HSE06 run on Sn on In's site with added H near the interface of amorphous Al2O3 on bixbyite In2O3(001), 0.9 Å into the bixbyite In2O3 from interface 1 (remark: one site in one model; not checked against measurements) finished: binding energy relative to an isolated H atom (positive when bound) with the Fermi level at the valence band maximum of bixbyite In₂O₃ = 5.13 eV, H binding energy E_b (free-atom reference, positive if bound, E_F at bixbyite In₂O₃ midgap) = 3.83 eV, binding energy with respect to free atomic hydrogen for a Fermi level at the conduction-band edge of bixbyite-type In₂O₃ (positive means favourable) = 2.53 eV